Y$_{2}$Ni$_{3}$Si$_{5}$ (Ibam, no. 72), geometry optimized at the r²SCAN level, axis convention c < a < b by LAK -> product of bulk resistivity and electron mean free path for current along a, with constant mean free path 35.2 ×10⁻¹⁶ Ω m², ρλ along the b axis at constant λ 22.1 ×10⁻¹⁶ Ω m², product of bulk resistivity and electron mean free path for current along c, with constant mean free path 19.1 ×10⁻¹⁶ Ω m², resistivity-mean free path product ρλ in the constant-λ approximation (from the orientationally averaged conductivity) 23.8 ×10⁻¹⁶ Ω m²
PdHg (P2$_{1}$3, no. 198), structure optimized with r2SCAN by DFT-PBEsol -> resistivity–mean free path product, constant-λ approximation 12.9 ×10⁻¹⁶ Ω m²
Zr$_{3}$Cu$_{4}$Si$_{4}$ (Immm, no. 71), r2SCAN-optimized geometry with lattice parameters a < b < c by hybrid DFT (HSE06) -> product of bulk resistivity and electron mean free path for current along a, with constant mean free path 24.5 ×10⁻¹⁶ Ω m², ρλ along the b axis at constant λ 15.4 ×10⁻¹⁶ Ω m², product of bulk resistivity and electron mean free path for current along c, with constant mean free path 19.7 ×10⁻¹⁶ Ω m², resistivity-mean free path product ρλ in the constant-λ approximation (from the orientationally averaged conductivity) 19.2 ×10⁻¹⁶ Ω m²
ZrAl3-type MgPd$_{3}$, structure optimized with r2SCAN by r²SCAN + SOC -> product of bulk resistivity and electron mean free path for current along a, with constant mean free path 11.5 ×10⁻¹⁶ Ω m², product of bulk resistivity and electron mean free path for current along c, with constant mean free path 22.0 ×10⁻¹⁶ Ω m², resistivity-mean free path product ρλ in the constant-λ approximation (from the orientationally averaged conductivity) 13.6 ×10⁻¹⁶ Ω m²
alpha-calcium digermanide, structure optimized with r2SCAN by DFT (r2SCAN) -> product of bulk resistivity and electron mean free path for current along a, with constant mean free path 102 ×10⁻¹⁶ Ω m², product of bulk resistivity and electron mean free path for current along c, with constant mean free path 139 ×10⁻¹⁶ Ω m², resistivity-mean free path product ρλ in the constant-λ approximation (from the orientationally averaged conductivity) 112 ×10⁻¹⁶ Ω m²
Re2P (Pnma), r2SCAN structure, axes b < a < c by DFT (r2SCAN) -> product of bulk resistivity and electron mean free path for current along a, with constant mean free path 16.6 ×10⁻¹⁶ Ω m², ρλ along the b axis at constant λ 12.5 ×10⁻¹⁶ Ω m², product of bulk resistivity and electron mean free path for current along c, with constant mean free path 11.1 ×10⁻¹⁶ Ω m², resistivity-mean free path product ρλ in the constant-λ approximation (from the orientationally averaged conductivity) 13.0 ×10⁻¹⁶ Ω m²
BaPtIn$_{2}$ (Cmcm, no. 63), relaxed using the r2SCAN functional, a the shortest axis and b the longest by hybrid DFT (HSE06) -> product of bulk resistivity and electron mean free path for current along a, with constant mean free path 23.2 ×10⁻¹⁶ Ω m², ρλ along the b axis at constant λ 24.5 ×10⁻¹⁶ Ω m², product of bulk resistivity and electron mean free path for current along c, with constant mean free path 19.4 ×10⁻¹⁶ Ω m², resistivity-mean free path product ρλ in the constant-λ approximation (from the orientationally averaged conductivity) 22.1 ×10⁻¹⁶ Ω m²
Zr$_{6}$CoAs$_{2}$ (P$\bar{6}$2m, no. 189), structure optimized with r2SCAN by hybrid DFT (HSE06) -> product of bulk resistivity and electron mean free path for current along a, with constant mean free path 43.3 ×10⁻¹⁶ Ω m², product of bulk resistivity and electron mean free path for current along c, with constant mean free path 7.25 ×10⁻¹⁶ Ω m², resistivity-mean free path product ρλ in the constant-λ approximation (from the orientationally averaged conductivity) 16.3 ×10⁻¹⁶ Ω m²
Zr$_{2}$Rh (I4/mcm, no. 140), structure optimized with r2SCAN by r²SCAN + SOC (remark: the lattice has imaginary phonons at 295 K in one or more functionals) -> product of bulk resistivity and electron mean free path for current along a, with constant mean free path 10.7 ×10⁻¹⁶ Ω m², product of bulk resistivity and electron mean free path for current along c, with constant mean free path 12.4 ×10⁻¹⁶ Ω m², resistivity-mean free path product ρλ in the constant-λ approximation (from the orientationally averaged conductivity) 11.2 ×10⁻¹⁶ Ω m²
Ni$_{2}$TaGa (Fm$\bar{3}$m, no. 225), structure optimized with r2SCAN by DFT-PBEsol (remark: the lattice has imaginary phonons at 295 K in one or more functionals) -> resistivity–mean free path product, constant-λ approximation 12.3 ×10⁻¹⁶ Ω m²
LaCoGe$_{3}$ (I4mm, no. 107), structure optimized with r2SCAN by r²SCAN + SOC -> product of bulk resistivity and electron mean free path for current along a, with constant mean free path 23.1 ×10⁻¹⁶ Ω m², product of bulk resistivity and electron mean free path for current along c, with constant mean free path 17.7 ×10⁻¹⁶ Ω m², resistivity-mean free path product ρλ in the constant-λ approximation (from the orientationally averaged conductivity) 21.0 ×10⁻¹⁶ Ω m²
elemental barium-I, structure optimized with r2SCAN by DFT-PBEsol (remark: the structure isn't fully relaxed) -> resistivity–mean free path product, constant-λ approximation 27.2 ×10⁻¹⁶ Ω m²
Mg3Au (P-3c1), r2SCAN structure by r²SCAN + SOC -> product of bulk resistivity and electron mean free path for current along a, with constant mean free path 16.6 ×10⁻¹⁶ Ω m², product of bulk resistivity and electron mean free path for current along c, with constant mean free path 21.8 ×10⁻¹⁶ Ω m², resistivity-mean free path product ρλ in the constant-λ approximation (from the orientationally averaged conductivity) 18.0 ×10⁻¹⁶ Ω m²
delta′-niobium(III) nitride, structure optimized with r2SCAN by DFT-PBEsol -> product of bulk resistivity and electron mean free path for current along a, with constant mean free path 25.5 ×10⁻¹⁶ Ω m², product of bulk resistivity and electron mean free path for current along c, with constant mean free path 17.1 ×10⁻¹⁶ Ω m², resistivity-mean free path product ρλ in the constant-λ approximation (from the orientationally averaged conductivity) 21.9 ×10⁻¹⁶ Ω m²
B2 PdCu (Pm$\bar{3}$m, no. 221) by RPBE (remark: not checked against measurements) -> resistivity–mean free path product, constant-λ approximation 10.2 ×10⁻¹⁶ Ω m²
Pt$_{9}$Cu$_{3}$B$_{5}$ (P$\bar{6}$2m, no. 189), structure optimized with r2SCAN by DFT (r2SCAN) -> product of bulk resistivity and electron mean free path for current along a, with constant mean free path 59.6 ×10⁻¹⁶ Ω m², product of bulk resistivity and electron mean free path for current along c, with constant mean free path 11.5 ×10⁻¹⁶ Ω m², resistivity-mean free path product ρλ in the constant-λ approximation (from the orientationally averaged conductivity) 24.9 ×10⁻¹⁶ Ω m²
Hf$_{5}$ZnSb$_{3}$ (P6$_{3}$/mcm, no. 193), structure optimized with r2SCAN by DFT-PBEsol -> product of bulk resistivity and electron mean free path for current along a, with constant mean free path 26.6 ×10⁻¹⁶ Ω m², product of bulk resistivity and electron mean free path for current along c, with constant mean free path 21.3 ×10⁻¹⁶ Ω m², resistivity-mean free path product ρλ in the constant-λ approximation (from the orientationally averaged conductivity) 24.6 ×10⁻¹⁶ Ω m²
Nb$_{3}$Ga$_{2}$ (P4/mbm, no. 127), structure optimized with r2SCAN by LAK -> product of bulk resistivity and electron mean free path for current along a, with constant mean free path 25.9 ×10⁻¹⁶ Ω m², product of bulk resistivity and electron mean free path for current along c, with constant mean free path 11.5 ×10⁻¹⁶ Ω m², resistivity-mean free path product ρλ in the constant-λ approximation (from the orientationally averaged conductivity) 18.3 ×10⁻¹⁶ Ω m²
Nb3Te4 (P63/m), r2SCAN structure by hybrid DFT (HSE06) (remark: without dispersion, so weakly bound layers or chains may lie too far apart) -> product of bulk resistivity and electron mean free path for current along a, with constant mean free path 503 ×10⁻¹⁶ Ω m², product of bulk resistivity and electron mean free path for current along c, with constant mean free path 17.8 ×10⁻¹⁶ Ω m², resistivity-mean free path product ρλ in the constant-λ approximation (from the orientationally averaged conductivity) 49.9 ×10⁻¹⁶ Ω m²
Ca2In (Pnma), r2SCAN structure, axes b < a < c by DFT (r2SCAN) -> product of bulk resistivity and electron mean free path for current along a, with constant mean free path 35.8 ×10⁻¹⁶ Ω m², ρλ along the b axis at constant λ 32.4 ×10⁻¹⁶ Ω m², product of bulk resistivity and electron mean free path for current along c, with constant mean free path 64.2 ×10⁻¹⁶ Ω m², resistivity-mean free path product ρλ in the constant-λ approximation (from the orientationally averaged conductivity) 40.3 ×10⁻¹⁶ Ω m²
ScNi$_{2}$Si$_{2}$ (I4/mmm, no. 139) by RPBE (remark: not checked against measurements) -> product of bulk resistivity and electron mean free path for current along a, with constant mean free path 11.8 ×10⁻¹⁶ Ω m², product of bulk resistivity and electron mean free path for current along c, with constant mean free path 6.69 ×10⁻¹⁶ Ω m², (ρ₀λ)_avg, average over transport directions, constant mean free path 9.40 ×10⁻¹⁶ Ω m²
Cu3Au-type Ni$_{3}$Sn, structure optimized with r2SCAN by r²SCAN + SOC -> resistivity–mean free path product, constant-λ approximation 29.7 ×10⁻¹⁶ Ω m²
D023 zirconium trialuminide, structure optimized with r2SCAN by hybrid DFT (HSE06) -> product of bulk resistivity and electron mean free path for current along a, with constant mean free path 16.3 ×10⁻¹⁶ Ω m², product of bulk resistivity and electron mean free path for current along c, with constant mean free path 31.3 ×10⁻¹⁶ Ω m², resistivity-mean free path product ρλ in the constant-λ approximation (from the orientationally averaged conductivity) 19.4 ×10⁻¹⁶ Ω m²
SrNi$_{3}$Ge$_{2}$ (P6$_{3}$/mmc, no. 194) by hybrid DFT (HSE06) (remark: not checked against measurements; this method has a lower state, which isn't used) -> product of bulk resistivity and electron mean free path for current along a, with constant mean free path 9.00 ×10⁻¹⁶ Ω m², product of bulk resistivity and electron mean free path for current along c, with constant mean free path 159 ×10⁻¹⁶ Ω m², (ρ₀λ)_avg, average over transport directions, constant mean free path 13.1 ×10⁻¹⁶ Ω m²